DFT results

Compound	Space group	Functional	Result
Ni4BP	P4/mmm	r²SCAN	states at the Fermi level per eV per atom of its element (Ni 3d) 0.51; states at the Fermi level per eV per atom of its element (B 2p) 0.20; states at the Fermi level per eV per atom of its element (P 3p) 0.45
La₁₅Ge₉O	#186	r²SCAN	states at the Fermi level per eV per atom of its element (La 5d) 0.73; states at the Fermi level per eV per atom of its element (La 4f) 0.067; states at the Fermi level per eV per atom of its element (Ge 4s) 0.010; states at the Fermi level per eV per atom of its element (Ge 4p) 0.15; states at the Fermi level per eV per atom of its element (O 2p) 0.027
Fe₂CrGe	#216	r²SCAN	states at the Fermi level per eV per atom of its element (Fe 3d) 0.28; states at the Fermi level per eV per atom of its element (Cr 3d) 0.58; states at the Fermi level per eV per atom of its element (Ge 4s) 0.016; states at the Fermi level per eV per atom of its element (Ge 4p) 0.095
Ti₄MoCu	#123	r²SCAN	states at the Fermi level per eV per atom of its element (Ti 3d) 1.30; states at the Fermi level per eV per atom of its element (Mo 4d) 1.28; states at the Fermi level per eV per atom of its element (Cu 3d) 0.15